Calculated properties

## Pt3Se2(0001) surface (R32)
r²SCAN results
remark: perhaps lowered by a distortion
surface energy σ: 0.6 J m⁻²

## AgZnInSe3 (Cm)
r2SCAN+rVV10 results
maximum IR mode intensity: 237 km/mol per formula unit
volume-normalized sum of all IR mode intensities: 6.08 km/mol per Å³
fraction of the total IR intensity in the strongest line: 25 %
maximum zone-center phonon frequency without the nonanalytic correction: 234 cm^-1

## Hf3SnO8 (P1)
HSE06 results
magnetization M: 0.0 Bohr magnetons per atom

## Ba3HfTa4O15(1 0 0) surface (Pc)
r²SCAN results
surface energy σ: 1.1 J m⁻²

## IrCu3 (Pnma)
r²SCAN results
heat of formation: 0.0 eV per atom

## CaCoN (P42/mmc)
Boltzmann equation in r2SCAN results
relative coherence contribution to the lattice thermal conductivity at room temperature (BTE, r2SCAN): 1.77 %
mean relative phonon linewidth at room temperature (r2SCAN): 1.0 %

## Tl2CS3 (C2/c)
HSE06 results
magnetization M: 0.0 Bohr magnetons per atom

## Pd4InGe (Pmc21)
r²SCAN results
incompressibility: 144 GPa

## SrMg5In2 (Immm)
r2SCAN, for the best-conducting or the mean polarisation results
remark: above a zero of ε1 at 1.07 eV that is too damped to count
lowest plasmon energy (best-conducting or mean polarization): 10.70 eV

## La3Lu2Ga3O12 (Ia-3d)
r2SCAN with independent particles and HSE06's gap results
Abbe value: 45.7

## LuInO3 (Ibca)
r2SCANh results
computed band-gap energy: 3.5 eV

## KNb4O4F2 (P4/mmm)
r²SCAN results
incompressibility: 144 GPa

## CrB-type NbB(1 3 1) surface (Cmcm)
r²SCAN results
surface energy σ: 3.3 J m⁻²

## wurtzite-stannite Cu2ZnSiSe4
r²SCAN results
κ_lat along the a axis at room temperature from the phonon Boltzmann equation in r2SCAN: 4.93 W/m·K
b-axis lattice thermal conductivity at room temperature from the Boltzmann transport equation with r2SCAN: 4.31 W/m·K
κL,c(300 K) from DFT (r2SCAN) + phonon BTE: 5.45 W/m·K
Λ at κ_cum/κL = 0.5 (r2SCAN phonon BTE, 300 K): 170.7 nm
mean κ_lat at room temperature with no phonon–isotope scattering (r2SCAN phonon BTE): 4.94 W/m·K
four-phonon contribution to the total scattering rate of heat-carrying phonons at room temperature (BTE, r2SCAN): 12.3 %

## BaCoO2 (P3121)
HSE06 results
computed band-gap energy: 2.6 eV

## Ra3RuO7 (P4/mbm)
r²SCAN results
crystallographic density Dx: 8.07 g cm⁻³
decomposition energy ΔEd (compound minus competing phases): 122 meV per atom
cohesive energy of the solid: 4.71 eV per atom
DOS at the Fermi level: 0.30 per eV per atom